Calculated properties

With DFT-r2SCAN, we obtain for 3C-SiC (F-43m) (+1.8% shear strain between [001] and [110]) (remark: doubtful) an average electron effective mass of 0.29 m₀. In the lab, unstrained SiC (3C, F-43m) shows an electron mass of 0.32 m_e (conductivity).

Calculations on GaAl2N3 (I4/mmm) (+3% uniaxial strain along [100]) with DFT (LDA) yield an average electron effective mass of 0.35 m₀.

With PBE+D3, we obtain for tetragonal ordered AlP0.5Sb0.5 (P-4m2) an average electron effective mass of 0.20 m₀.

Calculations on rhombohedral sodium azide (NaN3) (R-3m) (+3% strain along [11-20], no Poisson relaxation) with DFT-r2SCAN yield an average electron effective mass of 1.46 m₀.

With DFT-PBEsol, we obtain for calcite calcium carbonate (R-3c) an average electron effective mass of 1.85 m₀.

With DFT-PBEsol, we obtain for cubic rubidium selenide an average electron effective mass of 0.31 m₀.

With DFT (LDA), we obtain for BaBr2 (Pnma) (on the lattice of BaCl2) an average electron effective mass of 0.51 m₀.

Calculations on cristobalite-type BPO4 (I-4) (+1% biaxial strain in the (001) plane) with DFT-PBEsol yield an average electron effective mass of 0.58 m₀.